{"compound": "InGaZnO4 with an amorphous structure", "system": "In atom (neighbours O at 2.05, 2.07, 2.10, 2.28 and 2.48 Å; nearest metal Zn at 3.26 Å; 3.89 Å from the defect) at an O vacancy (charge +1; the missing O was bonded to 1 Ga and 3 Zn; nearest metals Zn at 1.8 Å, Zn at 1.9 Å, Zn at 2.6 Å, Ga at 3.0 Å and In at 3.4 Å)", "method": "HSE06 on r²SCAN geometries", "remark": "not checked against measurements; a learned potential made the glass; this method's Ga and In couplings were 30 to 70% too small in two measured radicals; the isotropic part lacks core polarization; this form is never the stable one in HSE06", "isotropic hyperfine parameter a for In-115 [MHz]": 46.5, "smallest-magnitude eigenvalue of the In-115 hyperfine matrix [MHz]": 45.1, "intermediate-magnitude principal value of the ¹¹⁵In hyperfine tensor [MHz]": 46.1, "principal ¹¹⁵In hyperfine coupling constant of greatest magnitude [MHz]": 48.2}